## zinc-blende GaAs (F-43m), O on As's site next to Se on As's site, charge +1, spin 1/2, about Cs symmetry, nucleus: As with 4 Ga at 2.43 to 2.46 Å, 6.32 Å from the atom with the most spin
HSE06 hybrid DFT results
remark: this charge is never the stable one; the isotropic part lacks core polarization; in a test radical the isotropic part was over 25% off the all-electron value
principal ⁷⁵As hyperfine value (smallest in size): 12.5 MHz
principal ⁷⁵As hyperfine value (middle in size): 13.0 MHz
principal ⁷⁵As hyperfine value (largest in size): 26.6 MHz